compound  symmetry  system  method  remark  result
InGa3PAs3  R3m  Cd substituting for In, 1 in 4  DFT (r2SCAN)  doubtful: the moment doesn't fit the electron count, so bands are partly filled on this k-mesh  net spin magnetic moment per cell 0.556 μB; maximum local spin moment 0.086 μB
ordered MgSn₀.₅Si₀.₅P₂  I-4  -  N12-SX  -  calculated smallest valence-to-conduction band gap at the same k-point 2.507 eV
Sc2Pt4Zn3  C2/m  -  vdW-DF2  doubtful: it includes the strain energy of another functional's geometry  ΔE_f -0.83 eV/atom
SbSc₂Se  P-6m2  (11-20)-oriented surface, 3.9 Å thick film  DFT (PBEsol)  -  γ_surf 0.73 J/m^2
Li2CaAg2As2  R-3m  (10-11) surface, 11.2 Å film  hybrid DFT (HSE06)  -  calculated smallest valence-to-conduction band gap at the same k-point 0.666 eV
HfRe₃S₄Te₄  R3m  -  optB88-vdW  -  N(E) within ~0.4 eV of E_F 0.467 states/eV per atom
Sc3Au2CuZn3  P-62m  (10-10) surface, 18.2 Å film  SCAN+rVV10  -  N(E) within ~0.2 eV of E_F 0.685 states/eV per atom
UBN  Cmcm  (100) surface, 7.1 Å film  r²SCAN+SOC  -  calculated band-gap energy 0.00 eV
C₂Hf₄N₅Zr₃  Cm  -  DFT (r2SCAN)  -  lattice parameter a 5.623 Å; b-axis length 3.246 Å; lattice parameter c 18.61 Å
ordered W₀.₄Mo₀.₆S₀.₈Se₁.₂  Cm  2D slab, 1L  rev-vdW-DF2  -  electron affinity χ 4.04 eV
InMnRh₂  P4/mmm  neutral manganese antisite on the indium site, biaxially strained by -1% in the (001) plane, supercell of 32 atoms, pure-element chemical potentials  SOGGA11  doubtful: it includes the strain energy of another functional's geometry  energy of formation 0.02 eV
Ir₃Ni  Pmmm  (110)-oriented surface, 6.5 Å thick film  DFT (r2SCAN)  -  electron work function 5.34 eV
Au₅CaGaGe  Imm2  -  r²SCAN+SOC  -  N(E) within ~0.4 eV of E_F 0.345 states/eV per atom
TiSiC2  P-4m2  -  SCAN+rVV10  -  calculated width of the largest electronic gap close to E_F 0.501 eV; calculated HOMO-LUMO gap 0.501 eV
antiperovskite OSnSr₃  Pm-3m  selenium dopant on a tin site, site fraction 1/8  DFT (r2SCAN)  doubtful  substitutional energy -0.24 eV
ordered PdIn₀.₅Ga₀.₅  P6₃/mmc  cadmium dopant on an indium site, site fraction 1/8  r²SCAN-L  -  N(E) within ~0.4 eV of E_F 0.314 states/eV per atom
Ba₂O₆ReSr  C2/m  (010)-oriented surface, 11.9 Å thick film  DFT (PBEsol)  -  electron work function 2.58 eV
silver(II) hexafluoroantimonate  P-1  2D slab, thickness of 2 layers  HSE06+D3(BJ)  -  N(E) within ~0.2 eV of E_F 0.258 states/eV per atom
LiSeAsS  Cm  (010) surface, 5.3 Å film  optB88-vdW  doubtful: it includes the strain energy of another functional's geometry  γ_surf 0.33 J/m^2
Au₄CrPd₄  I4/mmm  neutral boron at an interstitial site, supercell of 27 atoms  DFT (PBEsol)  not the ground state  N(E) within ~0.4 eV of E_F 0.652 states/eV per atom; spin polarisation of the electronic states near the Fermi level 40.90 %; maximum local spin moment 3.182 μB
RuRhTe4  P21/c  -  MACE-MPA-0 (machine-learned potential)  -  bulk modulus B_0 97 GPa
Mg5In2Ga  C2/m  -  DFT (PBEsol)  -  N(E) within ~0.4 eV of E_F 0.372 states/eV per atom
Br₆GeScTl  P312  (11-20)-oriented surface, 14.0 Å thick film  DFT (r2SCAN)  -  E_vac − E_VBM 6.67 eV
AuMg₃Pd₅Zn₃  Imm2  -  DFT (PBEsol)  -  N(E) within ~0.4 eV of E_F 0.263 states/eV per atom; G_VRH 56.33 GPa; modulus of elasticity (Hill average) 147.9 GPa; ω_max(Γ) of the simulation cell 291.3 cm^-1; Poisson's ratio (Voigt–Reuss–Hill average) 0.313; polycrystalline longitudinal sound velocity 4.699 km/s